Q: What does HSE06 on r²SCAN geometries give for an O atom (bonded to 2 Ga and 2 Zn; 3.15 Å from the defect) at interstitial H (charge +1; as a hydroxyl; nearest metals Ga at 2.4 Å, Zn at 2.5 Å, Zn at 2.5 Å, Ga at 2.7 Å and Ga at 2.8 Å) in amorphous gallium zinc oxide with an atomic Ga:Zn ratio of 2:1 (remark: such values missed their lab check; a learned potential made the glass)?
A: The quadrupole coupling C_Q of ¹⁷O is 4.71 MHz.

Task: estimate the HSE06 on r²SCAN geometries result for an O atom (bonded to 3 Ga; 3.47 Å from the defect) at an O vacancy holding one H (charge +1; as H on metal; the missing O was bonded to 1 In and 2 Ga; nearest metals Ga at 1.9 Å, In at 2.5 Å, Ga at 2.9 Å, Ga at 2.9 Å and Ga at 3.3 Å) in amorphous 1:4:1 indium-gallium-zinc oxide (remark: such values missed their lab check; a learned potential made the glass).
Answer: quadrupole coupling C_Q of ¹⁷O 5.16 MHz